G0W0 from r2SCAN + r2SCAN relaxation energies run on HfZrO4 in P21, interstitial Pt, an ordered alloy (remark: a lower state may be missing; spin-orbit coupling matters here, and is left out; less sure for a partly filled d or f shell; the host's gap may be too narrow; the guest may have taken a host atom's site; not converged with the cell's size; not checked against measurements) finished: transition level above valence band (0/-2) = 3.83 eV